Simulation summary

Task: estimate the DFT (r2SCAN) result for Y2Co2Ga in Cmmm.
Answer: electronic DOS at the Fermi energy 0.42 per eV per atom